chalcopyrite ZnGeP2 (I-42d), -1% biaxial strain in the (001) plane | AM05 | energy relative to the unstrained structure: 1.779 meV per atom | average in-plane stress (tensile positive): -1.376 GPa
monoclinic silver gold sulfide (AgAuS) (#11), (100) in-plane biaxial strain of +2% | SevenNet-l3i5+D3(BJ) (machine-learned potential) | energy relative to the unstrained structure: 3.156 meV per atom | average in-plane stress (tensile positive): 1.095 GPa
ZrSiC2 (P3m1), +1.2% biaxial strain in the (0001) plane | DFT (PBEsol) | energy relative to the unstrained structure: 2.282 meV per atom | average in-plane stress (tensile positive): 2.391 GPa
In2GaAlN4 (P-42m), -2% biaxial strain in the (001) plane | r2SCAN meta-GGA | energy relative to the unstrained structure: 7.360 meV per atom | average in-plane stress (tensile positive): -4.473 GPa
trigonal lithium rhodium sulfide (LiRhS2) (#164), +4.5% shear deformation between [0001] and [1-100] | PET-MAD-S 1.6+D3(BJ) (machine-learned potential) | energy relative to the unstrained structure: 3.392 meV per atom | shear stress: 1.573 GPa
orthorhombic Mg3Hf2TiIr3Ga3 (#44), (001) in-plane biaxial strain of +3.6% | PET-OMAD-S (machine-learned potential) | energy relative to the unstrained structure: 9.958 meV per atom | average in-plane stress (tensile positive): 3.235 GPa
rhombohedral In4Al3As2Sb5 (#160), uniaxial strain ∥ [0001]: +1% | r2SCAN meta-GGA | energy relative to the unstrained structure: 0.858 meV per atom | uniaxial tensile stress (negative in compression): 0.896 GPa
monoclinic HgGa2S2Se2 (#5), +4.5% shear deformation between [100] and [010] | r2SCAN meta-GGA | energy relative to the unstrained structure: 4.774 meV per atom | shear stress: 1.385 GPa
orthorhombic calcium lead hafnium oxide (CaPbHf2O6) (#44), (100) in-plane biaxial strain of +3% | SevenNet-0 (machine-learned potential) | energy relative to the unstrained structure: 21.99 meV per atom | average in-plane stress (tensile positive): 8.265 GPa
hexagonal Al5C3N (#186), (0001) in-plane biaxial strain of -1% | r2SCAN meta-GGA | energy relative to the unstrained structure: 3.282 meV per atom | average in-plane stress (tensile positive): -4.755 GPa
trigonal InGa5P3Sb3 (#156), (11-20) in-plane biaxial strain of -2% | DFT (PBEsol) | energy relative to the unstrained structure: 6.734 meV per atom | average in-plane stress (tensile positive): -2.252 GPa
rhombohedral indium aluminum nitride (InAl4N5) (#166), +1.6% biaxial strain in (0001), no Poisson relaxation | r2SCAN meta-GGA | energy relative to the unstrained structure: 9.508 meV per atom | average in-plane stress (tensile positive): 10.19 GPa
trigonal Al3P2Sb (#156), ε = -2.4% along [11-20], all other strain components zero | mBEEF | energy relative to the unstrained structure: 6.203 meV per atom | uniaxial tensile stress (negative in compression): -3.594 GPa
tetragonal magnesium cadmium oxide (MgCd4O5) (#82), uniaxial strain ∥ [001]: -1.5% | r2SCAN meta-GGA | energy relative to the unstrained structure: 0.292 meV per atom | uniaxial tensile stress (negative in compression): -0.389 GPa
triclinic calcium pyrovanadate (#2), uniaxial strain ∥ [010]: -1.5% | DFT (PBEsol) | energy relative to the unstrained structure: 1.009 meV per atom | uniaxial tensile stress (negative in compression): -1.645 GPa
rhombohedral MgCd4S2Se3 (#160), ε = -4.5% along [0001], all other strain components zero | Hartree-Fock | energy relative to the unstrained structure: 17.12 meV per atom | uniaxial tensile stress (negative in compression): -4.258 GPa
3R-LaCuO2, +2.4% biaxial strain in (0001), no Poisson relaxation | r2SCAN meta-GGA | energy relative to the unstrained structure: 14.31 meV per atom | average in-plane stress (tensile positive): 5.007 GPa
hexagonal KSrCO3F (#187), -3% biaxial strain in (0001), no Poisson relaxation | SevenNet-0 (machine-learned potential) | energy relative to the unstrained structure: 11.28 meV per atom | average in-plane stress (tensile positive): -3.967 GPa
CdI2-type silicon disulfide, (0001) in-plane biaxial strain of +3% | MACE-MPA-0+D3(BJ) (machine-learned potential) | energy relative to the unstrained structure: 26.39 meV per atom | average in-plane stress (tensile positive): 7.096 GPa
K4SeSO6 (P3m1), -1% biaxial strain in the (0001) plane | r2SCAN meta-GGA | energy relative to the unstrained structure: 0.734 meV per atom | average in-plane stress (tensile positive): -0.637 GPa
10H-silicon carbide (#156), uniaxial strain ∥ [0001]: -0.5% | GFN1-xTB (tight binding) | energy relative to the unstrained structure: 0.379 meV per atom | uniaxial tensile stress (negative in compression): -2.156 GPa
monoclinic rubidium gold copper selenide (Rb2AuCuSe2) (#12), uniaxial strain ∥ [100]: -1% | PET-MAD-S 1.6 (machine-learned potential) | energy relative to the unstrained structure: 0.293 meV per atom | uniaxial tensile stress (negative in compression): -0.272 GPa
rhombohedral InGa3As2Sb2 (#160), (11-20) in-plane biaxial strain of -1.5% | HSE06 hybrid DFT | energy relative to the unstrained structure: 5.152 meV per atom | average in-plane stress (tensile positive): -1.938 GPa
NiSi2P3 (Imm2), +3% uniaxial strain along [100], other dimensions held | DFT (PBEsol) (remark: doubtful) | energy relative to the unstrained structure: 8.223 meV per atom
tetragonal CuInGeS4 (#82), (100) in-plane biaxial strain of +1% | r2SCAN meta-GGA | energy relative to the unstrained structure: 0.938 meV per atom | average in-plane stress (tensile positive): 0.662 GPa
RbLiSnCl6 (P312), -0.8% biaxial strain in the (0001) plane | r2SCAN meta-GGA | energy relative to the unstrained structure: 0.337 meV per atom | average in-plane stress (tensile positive): -0.231 GPa
trigonal scandium gallium aluminum nitride (ScGa2AlN4) (#156), -4.5% biaxial strain in (0001), no Poisson relaxation | DFT (PBEsol) | energy relative to the unstrained structure: 71.95 meV per atom | average in-plane stress (tensile positive): -23.20 GPa
tetragonal cesium rubidium cadmium phosphide (CsRbCd2P2) (#99), (001) in-plane biaxial strain of -1.6% | PET-MAD-S 1.6+D3(BJ) (machine-learned potential) | energy relative to the unstrained structure: 2.760 meV per atom | average in-plane stress (tensile positive): -1.029 GPa
trigonal indium aluminum nitride (In2AlN3) (#156), ε = -1.5% along [0001], all other strain components zero | N12 | energy relative to the unstrained structure: 3.244 meV per atom | uniaxial tensile stress (negative in compression): -4.914 GPa
orthorhombic Al2PSb (#26), (001) in-plane biaxial strain of +0.5% | r2SCAN meta-GGA | energy relative to the unstrained structure: 0.613 meV per atom | average in-plane stress (tensile positive): 0.792 GPa
face-centered cubic gold, uniaxial strain ∥ [110]: +3% | vdW-DF3-opt2 (remark: doubtful) | energy relative to the unstrained structure: 3.290 meV per atom
monoclinic Cu2CdSiS2Te2 (#5), uniaxial strain ∥ [001]: -2% | DFT-LDA | energy relative to the unstrained structure: 1.432 meV per atom | uniaxial tensile stress (negative in compression): -1.002 GPa